According to r²SCAN molecular dynamics, one impact of a neutral 5 eV H atom on bare a-InGaZnO4 (normal incidence, aimed 0.1 Å from the highest In atom, on a line passing 1.69 Å from O at the top and 0.10 Å from In 1.2 Å below the top, slab at 0 K, depth measured below the host's highest atom, negative above it) (remark: one trajectory, not a mean; a learned potential made the glass) has a gain in potential energy (at 0.3 fs) of -0.04 eV, a gain in potential energy (at 2.3 fs) of -0.09 eV, a gain in potential energy (at 4.3 fs) of -0.13 eV, a gain in potential energy (at 6.4 fs) of 0.54 eV, a gain in potential energy (at 8.6 fs) of 4.92 eV and a gain in potential energy (at 10.2 fs) of 1.62 eV.